{"formula": "intermetallic La2NiSn3", "sg": "Pmm2", "xc": "r2SCAN", "density [g/cm³]": 7.064, "mean distance to the nearest neighbour [Å]": 2.792, "lattice constant a [Å]": 4.482, "lattice constant b [Å]": 4.626, "lattice constant c [Å]": 7.852, "mean distance from the Sn site to its 3 nearest neighbours [Å]": 2.719}
{"formula": "Cd2Be2S3Se", "sg": "Pmm2", "xc": "r2SCAN", "density [g/cm³]": 4.320, "mean distance to the nearest neighbour [Å]": 2.271, "lattice constant a [Å]": 3.743, "lattice constant b [Å]": 3.782, "lattice constant c [Å]": 11.35, "mean distance from the Be site to its 4 nearest neighbours [Å]": 2.197}
{"formula": "intermetallic BaMgAg", "sg": "P4/nmm", "xc": "r2SCAN", "density [g/cm³]": 4.682, "mean distance to the nearest neighbour [Å]": 3.111, "lattice constant a [Å]": 4.733, "lattice constant c [Å]": 8.532, "mean distance from the Ag site to its 4 nearest neighbours [Å]": 2.889}
{"formula": "La2In2TeSe3", "sg": "Pm", "xc": "r2SCAN", "density [g/cm³]": 6.495, "mean distance to the nearest neighbour [Å]": 2.882, "lattice constant a [Å]": 6.164, "lattice constant b [Å]": 4.432, "lattice constant c [Å]": 8.160, "β of the conventional cell [°]": 90.23}